Simulation summary

formula, space group, case, functional, energy of the lowest unoccupied d state relative to the CBM (G0W0 on HSE06) [eV]
Cd1 F4 Fe1, P2/c, start: HSE06, spin-polarised G0W0@HSE06, 2.59